DFT results

| Compound | Case | Theory | Shortest Ti–O(water) distance [Å] | Longest Ti–OH2 bond length [Å] |
|---|---|---|---|---|
| aqueous [Ti(H2O)6]³⁺ | octahedral, doublet | B3LYP-D4/C-PCM with no outer waters | 2.049 | 2.061 |